Calculated properties

Crystal; Space group; System; experimental value; Method; Remark; Result
YMnRuGe2; F222; -; -; HSE12; -; atomic volume 17.7 Å3/atom
B5N2P2As; R3m; -; -; r2SCAN; -; computed min. direct gap 0.613 eV
ordered Ge0.5Sn0.5PbC; I-4m2; -; -; HISS; without LO-TO splitting; highest Γ-point phonon frequency 622 cm⁻¹
gallium sesquioxide; Pnma; -; Ga2O3 (β, C2/m): electronic permittivity = 3.57; PBEsol; doubtful: the cells may differ in a second way, such as a distortion that only some of them made, so their differences needn't come from the stated change; average high-frequency dielectric constant 3.836
Ba5Sb2OSe; P4/mmm; -; -; HSE06; -; E_form -1.77 eV atom⁻¹
aluminum monophosphide; I4mm; -; AlP (phase not stated): band gap = 2.5 eV (indirect, at low temperature); r2SCAN; -; computed E_gap 0.00 eV
ordered Ti2Sn0.5Ge0.5AsTe2; I-42m; 4.5 GPa; -; rVV10; -; N(E) within ~0.4 eV of EF 0.583 states/eV per atom
PbSn; R-3m; -; -; r2SCAN; -; computed E_gap 0.00 eV